Computed values

- added yttrium atom in sp²-hybridized amorphous BN, +1 charge state, Fermi level at the middle of the gap, averaged over supercells using the most stable site in each: r²SCAN+rVV10 on r²SCAN geometries (remark: not checked against measurements; the glass is a bond-switching model; the glass settled further in some cells) insertion energy relative to bulk Y -2.25 eV, insertion energy relative to an isolated Y atom -6.59 eV